Simulation summary

r²SCAN predicts that a gadolinium atom occupying a hafnium lattice site (GdHf) in ordered Hf₀.₅Zr₀.₅O₂ (P2₁) (ordered alloy) has a number of unpaired electrons outside 4f shells in charge state +1 of 0.0, a number of unpaired electrons outside 4f shells in charge state 0 of 1 and a number of unpaired electrons outside 4f shells in charge state -1 of 0.0.
r²SCAN predicts that a gadolinium atom occupying a carbon lattice site (GdC) in Si₂CN₄ (silicon carbodiimide nitride) (Aea2) has a number of unpaired electrons outside 4f shells in charge state +3 of 0.0, a number of unpaired electrons outside 4f shells in charge state +2 of 1, a number of unpaired electrons outside 4f shells in charge state +1 of 0.0, a number of unpaired electrons outside 4f shells in charge state 0 of 1 and a number of unpaired electrons outside 4f shells in charge state -1 of 0.0.